Computed values

[r2SCAN+rVV10//rev-vdW-DF2] reaction Mo(CH2CHCH2)Cp(CO)2* → Mo(CH2CHCH2)Cp(CO)* + CO* on Mo(321) (remark: the same calculation in rev-vdW-DF2 missed its lab check; the barrier may be far too high, as the path may not begin at the reactant's lowest pose): activation barrier from the adsorbed reactant = 1.64 eV, energy of the transition state relative to the gas-phase reactant = -4.72 eV
[rev-vdW-DF2] surface reaction AlH(CH3)_ads → Al(CH3)_ads + H_ads on NiAl(110), Al/Ni termination (remark: this method missed its lab check): activation barrier from the adsorbed reactant = 0.08 eV
[optB88-vdW//rev-vdW-DF2] dissociation of adsorbed 1,3-cyclohexadiene into adsorbed cyclo[CH2CHCHCHCHCH] and adsorbed H on Ru(0001), chd: 1,3-cyclohexadiene (remark: the same calculation in rev-vdW-DF2 missed its lab check): activation barrier from the adsorbed reactant = 0.09 eV, energy of the transition state relative to the gas-phase reactant = -2.20 eV
[r2SCAN+rVV10//rev-vdW-DF2] reaction hfac* → CHC(CF3)O* + CF3CO* on Rh(111), hfac: hexafluoroacetylacetonate (remark: the same calculation in rev-vdW-DF2 missed its lab check; the slab's lower magnetic state isn't used): activation barrier from the adsorbed reactant = 0.78 eV
[r2SCAN+rVV10//rev-vdW-DF2] the reaction CCHCHCHC(C)O* → CCHCHCC(C)O* + H* on Ir(211) (remark: the same calculation in rev-vdW-DF2 missed its lab check): activation barrier from the adsorbed reactant = 0.78 eV
[RPBE//rev-vdW-DF2] the reaction CCCHCCF* → CCCHCC* + F* on Al-terminated θ-CuAl2(001): activation barrier from the adsorbed reactant = 0.46 eV
[r2SCAN+rVV10//rev-vdW-DF2] SiBrI* → SiI* + Br* on the Si-terminated TaSi2(10-12) surface (remark: the same calculation in rev-vdW-DF2 missed its lab check): activation barrier from the adsorbed reactant = 0.22 eV
[rev-vdW-DF2] the reaction CH* → C* + H* on Si-terminated C49-TiSi2(021) (axes a < c < b) (remark: this method missed its lab check): activation barrier from the adsorbed reactant = 1.50 eV
[rev-vdW-DF2] the reaction SiI3OC(CH3)(CHC(CH3)(O))* → SiI2OC(CH3)(CHC(CH3)(O))* + I* on Si-terminated CoSi2(111) (remark: this method missed its lab check; a lower, chelated state may have been missed): activation barrier from the adsorbed reactant = 0.38 eV
[r2SCAN+rVV10//rev-vdW-DF2] Mo(C6H6)(NH2)* → Mo(NH2)* + C6H6* on the Mo/N-terminated β-Mo2N(001) surface (remark: the same calculation in rev-vdW-DF2 missed its lab check; DFT didn't follow the whole path): activation barrier from the adsorbed reactant = 0.93 eV
[optB88-vdW//rev-vdW-DF2] elementary step SiHOCH(CH2N(CH3)2)(CH3)* → SiH* + dmap* over Si-terminated NiSi2(111), dmap: 1-dimethylamino-2-propoxide (remark: the same calculation in rev-vdW-DF2 missed its lab check): activation barrier from the adsorbed reactant = 0.19 eV
[optB88-vdW//rev-vdW-DF2] surface reaction PF3_ads → PF2_ads + F_ads on RhAl(110), Al/Rh termination (remark: the same calculation in rev-vdW-DF2 missed its lab check): activation barrier from the adsorbed reactant = 0.86 eV, energy of the transition state relative to the gas-phase reactant = -0.84 eV
[RPBE//rev-vdW-DF2] dissociation of adsorbed CH3 into CH2* and H* on Si-terminated t-WSi2(112) (tetragonal) (remark: the surface itself rearranges): activation barrier from the adsorbed reactant = 1.78 eV